First-principles data

compound, space group, case, theory, remark, result
clean monoclinic HfO2(001) slab, -, "surface Hf atom (bonded to 6 O; 0.9 Å below the adsorbate-free surface's top heavy atom) beside reacted AlMe2(OiPr) (split into C4H10AlO (on Hf and O) and CH3 (on Hf)), at a coverage of 0.95/nm²", r2SCAN on r2SCAN+rVV10 geometries, "the surface is metastable, as it has a lower form; other products may be lower", "Bader charge of Hf (ground state) 2.61 e; Bader charge of Hf (with the core hole, counting its charge) 2.74 e"
amorphous In-Ga mixed oxide with a molar In-to-Ga ratio of 2:1, -, "O atom (bonded to 2 In and 1 Ga; 3.77 Å from the defect) at an O vacancy holding two H (charge +2; as one H on metal and a hydroxyl; the missing O was bonded to 2 In and 2 Ga; nearest metals Ga at 1.8 Å, Ga at 1.9 Å, In at 2.7 Å, In at 3.2 Å and Ga at 3.5 Å)", HSE06 on r2SCAN geometries, such values missed their lab check; a learned potential made the glass; includes a lasting rearrangement of the glass, quadrupole coupling C_Q of ¹⁷O 4.54 MHz
surface reaction HF_ads + O_ads → OH_ads + F_ads on Pt(111), -, -, rev-vdW-DF2, not checked against measurements, reaction energy (each species adsorbed separately) 0.52 eV
W substituting for Ni at the Σ5 (310)[001] symmetric tilt grain boundary in fluorite NiSi2, -, one solute atom per 0.92 nm², GGA-PBEsol, not checked against measurements; the solute relaxes over 1 Å off that site, segregation energy from a substitutional site in bulk NiSi2 (negative if bound) (most stable site) -0.88 eV
bare (110)-oriented Mo, -, "band of the antisymmetric deformation of CH3 bonded to Mo and Si (mixed with the umbrella of CH3 bonded to Mo and Si; the lower in wavenumber of 2 such; one mode per cell) at the reacting site after the step SiHMe3 → SiMe3* + H*, in-plane cell area of 1.1 nm²", r2SCAN+rVV10, the product may have lower forms, share of the named motion in the band 76 %
alpha-Al2O3, R-3c, "Ga on Al's site next to N on O's site, charge +2, spin 1/2, about C1 symmetry, nucleus: Al with 5 O at 1.84 to 1.96 Å and 1 N at 2.10 Å, 2.1 Å from the atom with the most spin", PBEsol on HSE06 geometries, -, quadrupole coupling eQVzz/h of ²⁷Al 4.02 MHz; net spin on the atom (in its Voronoi cell) 0.005 electrons
amorphous In-Ga-Zn oxide (In:Ga:Zn = 5:1:6), -, "O atom (bonded to 2 In and 1 Zn; 3.68 Å from the defect) at an O vacancy holding one H (charge +1; as H on metal; the missing O was bonded to 3 In and 1 Zn; nearest metals Zn at 2.0 Å, In at 2.3 Å, In at 2.4 Å, In at 2.8 Å and In at 2.8 Å)", HSE06 on r2SCAN geometries, such values missed their lab check; a learned potential made the glass, quadrupole coupling C_Q of ¹⁷O 5.71 MHz
amorphous In-Ga-Zn oxide (In:Ga:Zn = 3:2:1), -, "In atom (bonded to 5 O at 2.06 to 2.15 Å), defect-free, quenched sample 6", HSE06 on r2SCAN geometries, "such values missed their lab check, which had only other elements; a learned potential made the glass", quadrupole coupling C_Q of ¹¹⁵In 204 MHz
first transition state in the aqueous oxidation of the Si-H bond of Si-H on the dimer of a nine-atom cage cut from Si(100) and capped with H (a cluster model of silicon) by ClO⁻, -, "3 further explicit waters, etchant at 1 mol/L, multistep oxidation; at this point: Si-O forms", ωB97M-V/SMD//B3LYP-D4, -, Si-H Wiberg bond order (bond to the leaving group) 0.93; intrinsic atomic orbital charge on the central Si 0.22 e; intrinsic atomic orbital charge on the leaving H -0.11 e; Si-O Wiberg bond order (forming bond) 0.17
Cl_O defect in a-In-Ga-O (In/Ga = 1/5), -, averaged over sites, DD-PBE0, a learned potential made the glass; not checked against measurements; a lower hop is often missed; one hop doesn't show how mobile it is; the sites that gave a value needn't be typical, "lowest single-hop barrier (charge +1, Cl moves to another place) 2.11 eV"
cubic Y2O3, Ia-3, "Si on Y's site next to a vacancy of O, charge +2, C1 symmetry, local vibrational mode: the 3rd highest of 4, mainly a stretch of O-Si", r²SCAN, "its lab check passed, but had no case like this", isotope shift of the harmonic wavenumber (³⁰Si in place of ²⁸Si at the defect's Si) -8.5 cm-1; isotope shift of the harmonic wavenumber (¹⁸O in place of ¹⁶O at an O 1.69 Å from the defect's Si) -20.2 cm-1
extra rhodium atom in amorphous SiOₓ where x = 1.5, -, "ground-state site in each structural model, averaged over models", HSE06 on r2SCAN geometries, not checked against measurements; the glass is a bond-switching model; charge or spin leaves the guest in some cells; inside a band, transition level above valence band (+3/+2) -1.01 eV; transition level above valence band (+2/+1) -0.17 eV
gas-phase ligand exchange Cu(dmap)2 + AlH(CH3)2 → CuH(dmap) + Al(dmap)(CH3)2, -, dmap: 1-dimethylamino-2-propoxide, r2SCAN-D4//ωB97X-D3(BJ), not checked against measurements, "transition-state enthalpy at 298 K (relative to the separated reactants, doublet path, step 2 of 2) -112.5 kJ/mol"
amorphous In-Ga-Zn-O (In:Ga:Zn = 1:2:1), -, "Ga atom (neighbours O at 1.80, 1.83 and 1.85 Å; H at 1.65 Å; nearest metal Ga at 2.84 Å; 1.65 Å from the defect) at an O vacancy holding one H (charge 0; as H on metal; the missing O was bonded to 2 Ga and 1 Zn; nearest metals Zn at 1.7 Å, Ga at 1.9 Å, Ga at 1.9 Å, Ga at 3.1 Å and Zn at 3.3 Å)", HSE06 on r2SCAN geometries, a learned potential made the glass; it may ionize in a larger cell; this form is never the stable one in HSE06, net s spin on the atom (in its PAW sphere) 0.024 electrons; net p spin on the atom (in its PAW sphere) 0.037 electrons; net d spin on the atom (in its PAW sphere) 0.008 electrons
Lu2Ni2Al, Immm, -, PBEsol + Boltzmann transport, the same calculation in r2SCAN missed its lab check, phonon-limited resistivity at 295 K (along a) 11.7 μΩ cm; phonon-limited resistivity at 295 K (along b) 43.1 μΩ cm; phonon-limited resistivity at 295 K (along c) 24.4 μΩ cm; phonon-limited resistivity at 295 K (averaged over directions) 20.0 μΩ cm
defect complex of N_O and H near the interface of amorphous SiO2 on amorphous InGaZnO4, -, "1.3 Å deep in a-InGaZnO4, measured from interface 1", HSE, one site in one model; includes a wider rearrangement of the stack; an unsure charge correction; the passivant doesn't stay bonded at the defect; not checked against measurements, passivation reaction energy (negative if exothermic) exchanging atoms with H2 molecules (Fermi level at mid-gap of amorphous InGaZnO4) -2.14 eV